The (112) surface of ZrGa2 (space group Imma) (slab: large) was studied in r2SCAN meta-GGA, where its H adsorption energy (r2SCAN) equals -0.51 eV.